DFT results

* Mg solute at the Rh(111)∥bcc-Ta(110) CSL interface, one solute atom per 0.75 nm², matched at 6:5 surface cells, rotated by 19.5°, Ta strained by -0.4% and -2.4%: r2SCAN (remark: not checked against measurements; an idealized interface, with no sites tried inside the Ta) segregation energy at the most stable site, relative to a substitutional site in bulk Rh (negative = favorable segregation) -0.14 eV
* Ta at the Rh Σ3 (111)[1-10] symmetric tilt GB (fcc), one solute atom per 0.75 nm²: RPBE (remark: the same calculation in r2SCAN missed its lab check) segregation energy at the most stable site, relative to a substitutional site in bulk Rh (negative = favorable segregation) -0.07 eV
* Mg at the coincidence heterointerface of Rh(111) on Si-terminated 3C-SiC(111), one solute atom per 0.75 nm², matched at 4:3 surface cells, rotated by 30°, SiC strained by 0.7% and 0.7%: PBEsol (remark: not checked against measurements; an idealized interface, with no sites tried inside the SiC) segregation energy at the most stable site, relative to a substitutional site in bulk Rh (negative = favorable segregation) -0.31 eV
* Mg at the Rh(111)/TaN(0001) coincidence interface with Ta-terminated WC-type TaN, one solute atom per 1.00 nm², matched at 16:13 surface cells, rotated by 13.9°, TaN strained by 1.5% and 1.5%: r2SCAN (remark: not checked against measurements; an idealized interface, with no sites tried inside the TaN) segregation energy at the most stable site, relative to a substitutional site in bulk Rh (negative = favorable segregation) -0.13 eV
* germanium at the coincidence-lattice interface of rhodium (111) with the nitrogen-terminated (111) face of TiN, substituting on the most open Rh site, one solute atom per 1.00 nm², matched at 16:13 surface cells, rotated by 13.9°, TiN strained by -0.4% and -0.4%: r2SCAN (remark: not checked against measurements; an idealized interface, with no sites tried inside the TiN) E_seg relative to a substitutional site in bulk Rh (negative if bound) -0.12 eV